DFT results

silicon, defect pair of a substitutional N impurity and a substitutional Pt impurity, total magnetic moment 0 μB for q = +1 and 1 μB for q = 0 by HSE06 hybrid DFT (remark: one charge is never the lowest (negative U); such barriers missed their lab check, and real ones can be far lower) -> Marcus capture barrier (electron capture at charge +1) 0.47 eV, classical capture barrier from the configuration-coordinate curves (hole capture at charge 0) 0.39 eV, Marcus capture barrier (hole capture at charge 0) 0.36 eV
an O vacancy near the interface of SiO2 on Si(111), 3.3 Å into the amorphous SiO2 from interface 1, at a site bonded to 2 Si by HSE06 hybrid DFT (remark: one site in one model; shallow levels aren't counted) -> stable charge across the gap of Si 0.00 e
underdense amorphous InGaZnO4 of density 5.53 g/cm³, O atom (bonded to 1 In and 2 Ga; 3.35 Å from the defect) at an O vacancy with one H 2.7 Å away (charge -1; as H on metal; the missing O was bonded to 2 In and 1 Zn; the metals nearest to the vacant site are Zn at 1.7 Å, In at 1.7 Å, In at 2.3 Å, Zn at 3.2 Å and In at 3.3 Å) by LAK on r2SCAN geometries (remark: such values missed their lab check; a learned potential made the glass; metals trap two of the electrons, and in HSE06 such forms are almost never as stable as charge +1) -> quadrupole coupling C_Q of ¹⁷O 3.45 MHz
palladium in place of an ruthenium atom in amorphous Ru80P20, averaged over the different sites by PBEsol on r2SCAN geometries (remark: not checked against measurements; a learned potential made the glass) -> substitution energy (against bulk Pd and bulk Ru) 0.08 eV
gallium nitride, defect pair of Mn substituting for Ga and O substituting for N, charge 0, spin 5/2, about Cs symmetry, nucleus: O with 3 Ga at 1.97 to 1.98 Å and 1 Mn at 2.16 Å, part of the defect, 2.16 Å from the atom with the most spin by HSE06 hybrid DFT -> isotropic ¹⁷O hyperfine coupling a -7.21 MHz, axial ¹⁷O hyperfine coupling b (A∥ = a + 2b) -0.87 MHz, quadrupole coupling eQVzz/h of ¹⁷O 2.99 MHz, field-gradient asymmetry η 0.02, net spin on the atom (in its Voronoi cell) 0.067 electrons, net s spin on the atom (in its PAW sphere) 0.004 electrons
amorphous SiO2 with 4.1 F per nm², etch step (*O)SiF3 + H(g) → *O• + SiHF3(g) (H• breaking the last Si-O back bond, from the Si side; once the site has reacted with 2 HF), at a site where one Si atom starts bonded to F at 1.56, F at 1.57, F at 1.57, O at 1.60 Å, 1.45 nm² cell by transition-state theory on ωB97M-V//r2SCAN+rVV10 (remark: r2SCAN+rVV10 missed its lab check on barriers; one patch of a glass that a learned potential made; one site of one small amorphous model; other bonds change too; semilocal DFT tends to lower or remove radicals' barriers; the products lie above the transition state; the surface is metastable, as it has a lower form) -> log10 of the rate of crossing the barrier in s⁻¹ (from the gas at 1 Torr, per free site, 25 °C) -31.1, log10 of the rate of crossing the barrier in s⁻¹ (from the gas at 1 Torr, per free site, 250 °C) -15.5, log10 of the rate of crossing the barrier in s⁻¹ (from the gas at 1 Torr, per free site, 600 °C) -7.3
initially bare TiN(100), then modified (N replaced by 2 O: 2.8 per nm²), recoil ejection of TiO3 from the surface, kick along the outward normal to the group TiO3 as a whole with ligands that it shared with its neighbours, which has 3 Ti-N and 8 O-Ti bonds to the surface and whose Ti lies 1.64 Å below the highest atom, 0.71 nm² cell at 0 K, one trajectory after a recoil of 19.26 eV by r2SCAN molecular dynamics -> magnetic moment within the TiO3's atomic spheres (at 98.7 fs) 0.83 μB, magnetic moment within the TiO3's atomic spheres (at 127.68 fs) 0.90 μB, magnetic moment within the TiO3's atomic spheres (at 161.36 fs) 1.27 μB
gas-phase reaction MoCl5 + Si(OH)(NH2)3 → Mo(OSi(NH2)3)Cl4 + HCl, second reactant: a molecular model of a silanol on nitride; surface modeled: silicon nitride by PW6B95-D3(BJ)//ωB97X-D3(BJ) (remark: not checked against measurements; another of the model's groups binds in the highest saddle, which may lie too low) -> activation enthalpy at 298 K (from separated reactants, doublet path) -34.7 kJ/mol
polar orthorhombic (Pca21) Hf0.5Zr0.5O2 with Zn on 3.12% of the cation sites and W on 3.12% of the cation sites, stress-free, one quasi-random Hf15Zr15ZnWO64 cell by r2SCAN+rVV10 (remark: not checked against measurements) -> mean optical permittivity 4.96
CdTe (space group F-43m), in shear on (110) along [1-10], other stresses relaxed by r2SCAN meta-GGA -> true shear stress (at 1.4% shear strain) 0.12 GPa, true shear stress (at 3.5% shear strain) 0.30 GPa, true shear stress (at 7% shear strain) 0.58 GPa, true shear stress (at 10.5% shear strain) 0.85 GPa, true shear stress (at 14% shear strain) 1.08 GPa, true shear stress (at 17.5% shear strain) 1.30 GPa
metal-ferroelectric-metal stack of (111)-oriented Pca2_1 Hf0.5Zr0.5O2 and Pt(111) electrodes at zero bias, 6 cation planes thick, ordered alloy, fcc Pt strained to fit the film, abrupt single-domain model, polarization counted from cubic fluorite, with 1/2 O added and 1/2 H added for each outermost cation at its top interface, at the bottom electrode by PBEsol with a finer k-mesh on r2SCAN+rVV10 geometries (remark: the same calculation in r2SCAN+rVV10 missed its lab check; an electrode reconstructed; includes any change in the interface's bonding) -> change in the electron barrier on polarization switching (pointing away from the electrode minus toward it) 0.10 eV
MFM capacitor of tetragonal (P4mm) KNbO3 (001) with its Co-terminated CoAl(001) top and bottom electrodes shorted, 16 cation planes, NbO2/KO terminated (bottom/top), CsCl-type CoAl electrodes strained to the film, abrupt monodomain model, P pointing toward the top interface, planes counted from the interface P points away from by r2SCAN+rVV10 (remark: not checked against measurements) -> out-of-plane polar cation-anion offset in cation plane 13 0.13 Å, out-of-plane polar cation-anion offset in cation plane 14 0.05 Å, out-of-plane polar cation-anion offset in cation plane 15 0.14 Å, out-of-plane polar cation-anion offset in cation plane 16 -0.21 Å